We ran DFT-PBEsol on Ir3Si2 (#164) and found that its bulk elastic modulus is 267 GPa.